Computed values

cubic Cu (copper) (space group Fm-3m, #225), Co impurity on the (111) surface, surface: vicinal (332) (unreconstructed), step: B (close-packed, triangular microfacet), terrace width: 11.7 Å, line density: 1 Co/7.6 Å of step, site: substitutional Co_Cu in the step edge by RPBE on rescaled PBEsol geometries => magnetic moment of Co 1.8 μB
cubic Mo₃Si (trimolybdenum silicide) (space group Pm-3n, #223), vacancy-mediated migration of cobalt, replacing molybdenum, with a molybdenum-site vacancy as its partner by RPBE on r2SCAN geometries => magnetic moment of Co (at the transition state) 0 μB